crystal & case & theory & remark & result \\
\hline
regular In-O bond near the a-Al₂O₃/a-In₃GaZn₂O₈ interface & 3.3 Å into the amorphous In3GaZn2O8 from interface 2, total charge 0, reaction: among the atoms of In-O + HF, a step that breaks Zn-O and O-H and forms Zn-O, Zn-O and O-H & DFT (r2SCAN) & one path at one site in one model; a more direct path may be much lower; not checked against measurements & energy at the top of the minimum-energy path relative to the unreacted neutral site and isolated HF 0.25 eV \\
aqueous [Ru(C3H4N2)(H2O)5]³⁺ & octahedral, doublet, ligand bound by 1 ring N, protonated at ring N; ligand, in any protonation state: pyrazole & ωB97M-V/SMD//B3LYP-D4 with no outer waters & - & WBI between Ru and the donor N atom in the ligand ring 0.58; lowest Ru–OH2 Wiberg bond index 0.33; maximum Ru–OH₂ Wiberg bond index 0.40 \\